Computed values

Task: estimate the harmonic transition-state theory on r²SCAN+rVV10//rev-vdW-DF2 result for CNC(CH₂)NC* → CH₂CNC* + CN* on CH-precovered Ru(0001) (7.9 CH/nm²) (cell cross-section 1.02 nm^2) (remark: the same calculation in rev-vdW-DF2 missed its lab check on clean surfaces' barriers; the layer rearranges into a lower form than its reference; the layer has a lower arrangement that the search missed; counts from the reactant's rearranged layer).
Answer: log10 of the forward rate coefficient in s⁻¹ at 200 °C 0.5, log10 of the forward rate coefficient in s⁻¹ at 300 °C 2.8, log10 of the forward rate coefficient in s⁻¹ at 400 °C 4.4 and lg(k_rev/s⁻¹) at 300 °C, site-normalised, unit coverages 2.5

Task: estimate the harmonic transition-state theory on RPBE//rev-vdW-DF2 result for the reaction Mo(cyclo[C(CHCH3)CHCHCHCHCH])* → Mo* + cyclo[C(CHCH3)CHCHCHCHCH]* on Mo(321) (remark: no saddle, as the path falls straight to the products).
Answer: log10 of the forward rate coefficient in s⁻¹ at 200 °C 8.4, log10 of the forward rate coefficient in s⁻¹ at 300 °C 9.2, log10 of the forward rate coefficient in s⁻¹ at 400 °C 9.7 and lg(k_rev/s⁻¹) at 300 °C, site-normalised, unit coverages 8.7

Task: estimate the harmonic transition-state theory on RPBE//rev-vdW-DF2 result for CH₃O* → HCHO* + H* on Co/Si-terminated CoSi₂(110) (remark: the barrier may be too low, as DFT didn't follow the whole path).
Answer: log10 of the forward rate coefficient in s⁻¹ at 200 °C -0.7, log10 of the forward rate coefficient in s⁻¹ at 300 °C 1.4, log10 of the forward rate coefficient in s⁻¹ at 400 °C 3.0 and lg(k_rev/s⁻¹) at 300 °C, site-normalised, unit coverages 4.4

Q: What does harmonic transition-state theory on r²SCAN+rVV10//rev-vdW-DF2 give for the reaction SiC* → C* + Si* on Si-terminated NbSi2(10-12) (remark: the same calculation in rev-vdW-DF2 missed its lab check on barriers)?
A: The log10 of the forward rate coefficient in s⁻¹ at 200 °C is -3.5, the log10 of the forward rate coefficient in s⁻¹ at 300 °C is -0.6, the log10 of the forward rate coefficient in s⁻¹ at 400 °C is 1.5 and the lg(k_rev/s⁻¹) at 300 °C, site-normalised, unit coverages is 7.9.

Q: What does harmonic transition-state theory on rev-vdW-DF2 give for the reaction Ir(Me-amd)(CO)2* → Ir(Me-amd)(CO)* + CO* on Ir(111) (Me-amd: N,N'-dimethylacetamidinate) (remark: this method missed its lab check on barriers)?
A: The log10 of the forward rate coefficient in s⁻¹ at 200 °C is 8.9, the log10 of the forward rate coefficient in s⁻¹ at 300 °C is 9.0, the log10 of the forward rate coefficient in s⁻¹ at 400 °C is 9.0, the lg(k_rev/s⁻¹) at 300 °C, site-normalised, unit coverages is 8.0 and the log10 of the probability of reaction per surface impingement from the gas at 300 °C is 0.0.

Q: What does harmonic transition-state theory on optB88-vdW//rev-vdW-DF2 give for the reaction IrCp(CO)* → Ir(CO)* + (Cp)* on Al/Ir-terminated IrAl(110) (remark: the same calculation in rev-vdW-DF2 missed its lab check on barriers)?
A: The log10 of the forward rate coefficient in s⁻¹ at 200 °C is 3.7, the log10 of the forward rate coefficient in s⁻¹ at 300 °C is 5.3, the log10 of the forward rate coefficient in s⁻¹ at 400 °C is 6.4 and the lg(k_rev/s⁻¹) at 300 °C, site-normalised, unit coverages is 9.7.

Task: estimate the harmonic transition-state theory on RPBE//rev-vdW-DF2 result for the reaction AlHCl* → AlCl* + H* on Al/Sc-terminated Al3Sc(111).
Answer: log10 of the forward rate coefficient in s⁻¹ at 200 °C 9.8, log10 of the forward rate coefficient in s⁻¹ at 300 °C 10.4, log10 of the forward rate coefficient in s⁻¹ at 400 °C 10.9 and lg(k_rev/s⁻¹) at 300 °C, site-normalised, unit coverages 8.4

Q: What does harmonic transition-state theory on rev-vdW-DF2 give for the reaction OH* → H* + O* on Al-terminated γ-TiAl(110) (remark: this method missed its lab check on barriers)?
A: The log10 of the forward rate coefficient in s⁻¹ at 200 °C is 9.0, the log10 of the forward rate coefficient in s⁻¹ at 300 °C is 9.6, the log10 of the forward rate coefficient in s⁻¹ at 400 °C is 10.1 and the lg(k_rev/s⁻¹) at 300 °C, site-normalised, unit coverages is -2.9.

Task: estimate the harmonic transition-state theory on r²SCAN+rVV10//rev-vdW-DF2 result for the reaction of adsorbed TiF₂ with adsorbed H to form adsorbed TiF and adsorbed HF on the Al-terminated (110) facet of Al₃Ti (remark: the same calculation in rev-vdW-DF2 missed its lab check on barriers; the saddle is only one stage's, and another may be higher; DFT didn't follow the whole path).
Answer: log10 of the forward rate constant in s⁻¹ at 200 °C, per site at unit coverages -10.1, log10 of the forward rate constant in s⁻¹ at 300 °C, per site at unit coverages -5.8, log10 of the forward rate constant in s⁻¹ at 400 °C, per site at unit coverages -2.8 and lg(k_rev/s⁻¹) at 300 °C, site-normalised, unit coverages 9.5

Q: What does harmonic transition-state theory on rev-vdW-DF2 give for the dissociation step SiICH₃(a) → CH₃(a) + SiI(a) on the Si-terminated (10-11) slab of hexagonal MoSi₂ (remark: this method missed its lab check on barriers)?
A: The log10 of the forward rate coefficient in s⁻¹ at 200 °C is -0.6, the log10 of the forward rate coefficient in s⁻¹ at 300 °C is 1.7, the log10 of the forward rate coefficient in s⁻¹ at 400 °C is 3.3 and the lg(k_rev/s⁻¹) at 300 °C, site-normalised, unit coverages is 0.3.

Q: What does harmonic transition-state theory on r²SCAN+rVV10//rev-vdW-DF2 give for the reaction CCCC* → CCC* + C* on Rh(211) (remark: the same calculation in rev-vdW-DF2 missed its lab check on barriers; the slab's lower magnetic state isn't used)?
A: The log10 of the forward rate coefficient in s⁻¹ at 200 °C is 1.4, the log10 of the forward rate coefficient in s⁻¹ at 300 °C is 3.5, the log10 of the forward rate coefficient in s⁻¹ at 400 °C is 5.0 and the lg(k_rev/s⁻¹) at 300 °C, site-normalised, unit coverages is -0.7.

Task: estimate the harmonic transition-state theory on RPBE//rev-vdW-DF2 result for CH₃C(CH)NCCHN* → CH₃C(C)NCCHN* + H* on Al/Co-terminated CoAl(110).
Answer: log10 of the forward rate coefficient in s⁻¹ at 200 °C 13.0, log10 of the forward rate coefficient in s⁻¹ at 300 °C 13.1, log10 of the forward rate coefficient in s⁻¹ at 400 °C 13.1 and lg(k_rev/s⁻¹) at 300 °C, site-normalised, unit coverages 7.2

Q: What does harmonic transition-state theory on RPBE//rev-vdW-DF2 give for the reaction Al(CH3)(Cp)* → Al(CH3)* + (Cp)* on Al/Ni-terminated NiAl(110) (remark: the saddle is mainly another motion than the bond's breaking)?
A: The log10 of the forward rate coefficient in s⁻¹ at 200 °C is 7.2, the log10 of the forward rate coefficient in s⁻¹ at 300 °C is 8.0, the log10 of the forward rate coefficient in s⁻¹ at 400 °C is 8.5 and the lg(k_rev/s⁻¹) at 300 °C, site-normalised, unit coverages is 9.4.

Q: What does harmonic transition-state theory on optB88-vdW//rev-vdW-DF2 give for the reaction Cu(cod)* → Cu* + cod* on Al-terminated θ-CuAl2(001) (cod: 1,5-cyclooctadiene) (remark: the same calculation in rev-vdW-DF2 missed its lab check on barriers; the saddle has no imaginary mode on a rigid slab; the surface itself rearranges)?
A: The log10 of the forward rate coefficient in s⁻¹ at 200 °C is 7.4, the log10 of the forward rate coefficient in s⁻¹ at 300 °C is 8.4 and the log10 of the forward rate coefficient in s⁻¹ at 400 °C is 9.1.

Q: What does harmonic transition-state theory on RPBE//rev-vdW-DF2 give for the formation of TaNF₂* and HF* from TaNF₃* and H* on the nitrogen-terminated (10-11) facet of ε-TaN (remark: freeing the products takes more than this barrier; probably too high; only an estimate, as no saddle converged; a reactant or product has no intact minimum)?
A: The log10 of the forward rate constant in s⁻¹ at 200 °C, per site at unit coverages is -11.7, the log10 of the forward rate constant in s⁻¹ at 300 °C, per site at unit coverages is -7.1 and the log10 of the forward rate constant in s⁻¹ at 400 °C, per site at unit coverages is -3.9.

Task: estimate the harmonic transition-state theory on rev-vdW-DF2 result for the reaction MoCl4* + Si* → MoCl3* + SiCl* on Si-terminated Mo3Si(110) (remark: this method missed its lab check on barriers).
Answer: log10 of the forward rate constant in s⁻¹ at 200 °C, per site at unit coverages 7.0, log10 of the forward rate constant in s⁻¹ at 300 °C, per site at unit coverages 8.1, log10 of the forward rate constant in s⁻¹ at 400 °C, per site at unit coverages 8.8 and lg(k_rev/s⁻¹) at 300 °C, site-normalised, unit coverages 4.6

Q: What does harmonic transition-state theory on RPBE//rev-vdW-DF2 give for SiH₂Cl₂* → SiH₂Cl* + Cl* on Si-precovered Ni/Si-terminated NiSi(111) (2.6 Si/nm²) (cell cross-section 1.16 nm^2) (remark: the reactant is unbound in this method, so this means little)?
A: The log10 of the forward rate coefficient in s⁻¹ at 200 °C is 2.0, the log10 of the forward rate coefficient in s⁻¹ at 300 °C is 3.8 and the log10 of the forward rate coefficient in s⁻¹ at 400 °C is 5.0.

Q: What does harmonic transition-state theory on rev-vdW-DF2 give for the reaction dmap* → CH3N(CH3)CH2C(CH3)O* + H* on Cu(111) (dmap: 1-dimethylamino-2-propoxide) (remark: this method missed its lab check on barriers)?
A: The log10 of the forward rate coefficient in s⁻¹ at 200 °C is 2.8, the log10 of the forward rate coefficient in s⁻¹ at 300 °C is 4.7, the log10 of the forward rate coefficient in s⁻¹ at 400 °C is 6.1 and the lg(k_rev/s⁻¹) at 300 °C, site-normalised, unit coverages is 8.0.

Task: estimate the harmonic transition-state theory on r²SCAN+rVV10//rev-vdW-DF2 result for CHCC* → CH* + C2* on Al-terminated Al₃Ta(110) (remark: the same calculation in rev-vdW-DF2 missed its lab check on barriers).
Answer: log10 of the forward rate coefficient in s⁻¹ at 200 °C -8.3, log10 of the forward rate coefficient in s⁻¹ at 300 °C -4.5, log10 of the forward rate coefficient in s⁻¹ at 400 °C -1.9 and lg(k_rev/s⁻¹) at 300 °C, site-normalised, unit coverages 8.0

Task: estimate the harmonic transition-state theory on r²SCAN+rVV10//rev-vdW-DF2 result for SiCl₃N(CH₃)₂* → N(CH₃)₂* + SiCl₃* on Si-terminated TaSi₂(10-12) (remark: the same calculation in rev-vdW-DF2 missed its lab check on barriers).
Answer: log10 of the forward rate coefficient in s⁻¹ at 200 °C -2.4, log10 of the forward rate coefficient in s⁻¹ at 300 °C 0.2, log10 of the forward rate coefficient in s⁻¹ at 400 °C 2.0, lg(k_rev/s⁻¹) at 300 °C, site-normalised, unit coverages -6.9 and log10 of the probability of reaction per surface impingement from the gas at 300 °C -11.5

Q: What does harmonic transition-state theory on RPBE//rev-vdW-DF2 give for Mo(NH)(OH)* decomposition to Mo(OH)N* + H* over Mo/N-terminated β-Mo₂N(001)?
A: The log10 of the forward rate coefficient in s⁻¹ at 200 °C is 1.6, the log10 of the forward rate coefficient in s⁻¹ at 300 °C is 3.7, the log10 of the forward rate coefficient in s⁻¹ at 400 °C is 5.1 and the lg(k_rev/s⁻¹) at 300 °C, site-normalised, unit coverages is 3.9.

Q: What does harmonic transition-state theory on r²SCAN+rVV10//rev-vdW-DF2 give for the reaction Ti(CH3)Cl3* → TiCl3* + CH3* on Si-terminated C54-TiSi2(111) (remark: the same calculation in rev-vdW-DF2 missed its lab check on barriers; the surface itself rearranges)?
A: The log10 of the forward rate coefficient in s⁻¹ at 200 °C is 10.9, the log10 of the forward rate coefficient in s⁻¹ at 300 °C is 11.2, the log10 of the forward rate coefficient in s⁻¹ at 400 °C is 11.4, the lg(k_rev/s⁻¹) at 300 °C, site-normalised, unit coverages is 7.4 and the log10 of the probability of reaction per surface impingement from the gas at 300 °C is 0.0.

Task: estimate the harmonic transition-state theory on r²SCAN+rVV10//rev-vdW-DF2 result for the reaction Ru(acac)(CO)2* → Ru(CO)2* + acac* on Ru/Si-terminated CsCl-type RuSi(110) (acac: acetylacetonate) (remark: the same calculation in rev-vdW-DF2 missed its lab check on barriers; the saddle is mainly another motion than the bond's breaking).
Answer: log10 of the forward rate coefficient in s⁻¹ at 200 °C -3.6, log10 of the forward rate coefficient in s⁻¹ at 300 °C -0.6, log10 of the forward rate coefficient in s⁻¹ at 400 °C 1.4 and lg(k_rev/s⁻¹) at 300 °C, site-normalised, unit coverages 2.9

Q: What does harmonic transition-state theory on optB88-vdW//rev-vdW-DF2 give for the reaction Ru(acac)2(CO)2* + H* → Ru(acac)(CO)2* + Hacac* on Al-terminated RuAl(100) (Hacac: acetylacetone (enol), acac: acetylacetonate) (remark: the same calculation in rev-vdW-DF2 missed its lab check on barriers; the barrier may be too low, as DFT didn't follow the whole path; the barrier may be far too high, as the path may not begin at the reactant's lowest pose; only an estimate, as no saddle converged)?
A: The log10 of the forward rate constant in s⁻¹ at 200 °C, per site at unit coverages is 2.3, the log10 of the forward rate constant in s⁻¹ at 300 °C, per site at unit coverages is 4.7, the log10 of the forward rate constant in s⁻¹ at 400 °C, per site at unit coverages is 6.4 and the lg(k_rev/s⁻¹) at 300 °C, site-normalised, unit coverages is -11.9.